Calculations on amorphous Y$_{0.45}$Hf$_{0.21}$Si$_{0.2}$La$_{0.14}$O$_{1.7}$ with r²SCAN+rVV10 (remark: a learned potential made the glass) yield a mass density of 5.765 g/cm^3, a modulus of elasticity in tension of 101.700 GPa, an average number of nearest neighbors per cation of 5.942, an avg. bond length of 2.204 angstrom and an E$_{form}$ of -3.654 eV/atom.
With a learned potential, we obtain for amorphous Te$_{0.338}$As$_{0.25}$Si$_{0.16}$Se$_{0.132}$Ga$_{0.12}$ a mass density of 4.536 g/cm^3, an atom density of 32.075 atoms/nm³ and a ⟨r⟩ of 2.912.
Calculations on amorphous Hf55Nb25Mg12Al8 oxide with r²SCAN+rVV10 (remark: a learned potential made the glass) yield a mass density of 7.204 g/cm^3, a modulus of elasticity in tension of 129.362 GPa, an average number of nearest neighbors per cation of 5.981, an avg. bond length of 2.048 angstrom and an E$_{form}$ of -3.376 eV/atom.
With r²SCAN, we obtain for Fe-B-Si metallic glass (14 at.% B and 5 at.% Si, balance Fe) (remark: a learned potential made the glass) a mass density of 7.26 g/cm^3.
With r²SCAN+rVV10, we obtain for amorphous Ti$_{0.88}$Nb$_{0.12}$O$_{x}$ (remark: a learned potential made the glass) a mass density of 4.005 g/cm^3, a modulus of elasticity in tension of 106.615 GPa, an average number of nearest neighbors per cation of 5.556, an avg. bond length of 1.935 angstrom and an E$_{form}$ of -3.225 eV/atom.
With r²SCAN+rVV10, we obtain for amorphous Se$_{0.58}$Ge$_{0.31}$Ga$_{0.11}$ (remark: a learned potential made the glass) a mass density of 4.63 g/cm^3.
With r²SCAN+rVV10, we obtain for amorphous Si46S40Te14 (remark: a learned potential made the glass) a mass density of 2.53 g/cm^3.
Calculations on amorphous Te$_{0.5}$Se$_{0.39}$As$_{0.11}$ with r²SCAN+rVV10 (remark: a learned potential made the glass) yield a mass density of 5.22 g/cm^3.
Calculations on amorphous Si$_{0.61}$Ge$_{0.26}$Ba$_{0.13}$O$_{1.87}$ with r²SCAN+rVV10 (remark: a learned potential made the glass) yield a mass density of 3.250 g/cm^3, a modulus of elasticity in tension of 58.106 GPa, an average number of nearest neighbors per cation of 4.512, an avg. bond length of 1.928 angstrom and an E$_{form}$ of -2.693 eV/atom.
With a learned potential, we obtain for amorphous silicon aluminum oxynitride (Si$_{0.74}$Al$_{0.26}$O$_{1.034}$N$_{0.557}$) a mass density of 2.689 g/cm^3, an atom density of 80.459 atoms/nm³ and a coordination number averaged over all cations of 4.040.
With r²SCAN+rVV10, we obtain for amorphous Ti$_{0.71}$Al$_{0.2}$Nb$_{0.09}$O$_{1.95}$ (remark: a learned potential made the glass) a mass density of 3.92 g/cm^3.
With a learned potential, we obtain for amorphous Si51Y39Ti10 oxynitride with 37% N a mass density of 3.898 g/cm^3, an atom density of 76.910 atoms/nm³ and a coordination number averaged over all cations of 5.122.
With r²SCAN+rVV10, we obtain for amorphous Ta65Sc35 oxide (remark: a learned potential made the glass) a mass density of 6.79 g/cm^3.
With r²SCAN+rVV10, we obtain for amorphous Si$_{0.88}$P$_{0.07}$Al$_{0.05}$O$_{x}$ (remark: a learned potential made the glass) a mass density of 2.278 g/cm^3, a modulus of elasticity in tension of 69.709 GPa, an average number of nearest neighbors per cation of 4.015, an avg. bond length of 1.621 angstrom and an E$_{form}$ of -2.916 eV/atom.
With r²SCAN+rVV10, we obtain for amorphous Se$_{0.46}$As$_{0.24}$Sb$_{0.21}$Ge$_{0.09}$ (remark: a learned potential made the glass) a mass density of 4.86 g/cm^3.
With a learned potential, we obtain for amorphous Si$_{0.53}$Mg$_{0.47}$O$_{1.53}$ a mass density of 2.586 g/cm^3, an atom density of 77.568 atoms/nm³ and a coordination number averaged over all cations of 4.363.
Calculations on amorphous Se$_{0.76}$Sb$_{0.24}$ with a learned potential yield a mass density of 4.930 g/cm^3 and an atom density of 33.269 atoms/nm³.
With r²SCAN+rVV10, we obtain for amorphous Hf$_{0.57}$Nb$_{0.31}$Al$_{0.12}$O$_{2.1}$ (remark: a learned potential made the glass) a mass density of 7.170 g/cm^3, a modulus of elasticity in tension of 122.336 GPa, an average number of nearest neighbors per cation of 6.067, an avg. bond length of 2.044 angstrom and an E$_{form}$ of -3.366 eV/atom.
With r²SCAN+rVV10, we obtain for amorphous Se$_{0.89}$Ge$_{0.11}$ (remark: a learned potential made the glass) a mass density of 4.193 g/cm^3, a modulus of elasticity in tension of 11.057 GPa, a ⟨CN⟩ of 2.220, an avg. bond length of 2.368 angstrom and an E$_{form}$ of -0.010 eV/atom.
With r²SCAN+rVV10, we obtain for amorphous Si$_{0.92}$P$_{0.08}$O$_{x}$ (remark: a learned potential made the glass) a mass density of 2.212 g/cm^3, a modulus of elasticity in tension of 59.764 GPa, an average number of nearest neighbors per cation of 3.985, an avg. bond length of 1.614 angstrom and an E$_{form}$ of -2.895 eV/atom.
Calculations on amorphous Si$_{0.92}$La$_{0.08}$O$_{x}$ with r²SCAN+rVV10 (remark: a learned potential made the glass) yield a mass density of 2.624 g/cm^3, a modulus of elasticity in tension of 68.189 GPa, an average number of nearest neighbors per cation of 4.144, an avg. bond length of 1.716 angstrom and an E$_{form}$ of -3.031 eV/atom.
With r²SCAN+rVV10, we obtain for amorphous In$_{0.68}$Sn$_{0.14}$Ga$_{0.12}$Zn$_{0.06}$O$_{1.54}$ (remark: a learned potential made the glass) a mass density of 6.604 g/cm^3, a modulus of elasticity in tension of 110.801 GPa, an average number of nearest neighbors per cation of 5.506, an avg. bond length of 2.112 angstrom and an E$_{form}$ of -1.794 eV/atom.
With a learned potential, we obtain for amorphous Al52Si26Ta15Ti7 oxide a mass density of 3.510 g/cm^3, an atom density of 73.581 atoms/nm³ and a coordination number averaged over all cations of 4.450.
Calculations on amorphous S$_{0.79}$Ge$_{0.21}$ with r²SCAN+rVV10 (remark: a learned potential made the glass) yield a mass density of 2.44 g/cm^3.